Simulation summary

Compound & Symmetry & Case & Functional & Remark & Result \\
\hline
Y$_2$HfWO$_8$ & C2 & - & r2SCANh & - & heat of formation -3.4 eV/atom \\
AgVCl$_4$ & Fdd2 & - & r2SCAN+rVV10 & - & volume per atom 22 Å3/atom \\
AgScSe$_2$ & R$\bar{3}$m & - & HSE & - & calculated band gap 1.8 eV \\
alpha-Al$_2$O$_3$ & - & - & DD-r2SCANH & - & excess of the smallest direct bandgap over the fundamental bandgap at the DD-r2SCANH level 0.00 eV \\
Eu$_2$ZnH$_4$I$_2$ & C2 & - & r²SCAN & the magnetic order is undecided & largest local moment 6.72 Bohr magnetons; saturation magnetisation μ_0M_s 0.84 T; energy gain of the FM state over the most stable alternative spin configuration 0.0 meV per magnetic atom \\
AcBeGa & P6$_3$/mmc & - & r²SCAN & - & largest local moment 0.08 Bohr magnetons; saturation magnetisation μ_0M_s 0.06 T; absolute spin polarisation at the Fermi level 36 %; energy gain of the FM state over the most stable alternative spin configuration 25 meV per magnetic atom \\
Sm2RhPd3In2 & Pn-3m & - & GGA-PBE & - & compression modulus 102 GPa \\
Hf$_3$Pb & R3m & - & r²SCAN & - & heat of formation 0.0 eV/atom \\
YPdAs & P$\bar{6}$2m & - & r²SCAN & - & volume per atom 19 Å3/atom \\
Rb$_2$CuAuBr$_6$ & C2/m & - & HSEsol & - & calculated minimum direct band gap 1.32 eV; calculated band gap including spin-orbit coupling 1.31 eV; ρ 4.85 g/cc; ΔE vs. competing phases 6 meV/atom \\
CsFeO$_2$ & I$\bar{4}$2d & double counting: following, kelvin: 1200 & PBEsol+DMFT at 1200 K, paramagnetic & - & PM-state E$_{gap}$ (DMFT) 3.8 eV; maximum single-axis long-lived local moment of the paramagnetic phase from DMFT 4.6 Bohr magnetons; largest single-axis instantaneous local moment from dynamical mean-field theory 4.67 Bohr magnetons \\
Ba2LuO3F & Pnma & - & the Bethe-Salpeter equation (on r2SCAN's bands) & - & E$_b$^BSE (lowest singlet exciton) 0.439 eV; energy of the first non-dark singlet exciton relative to the lowest singlet 2 meV \\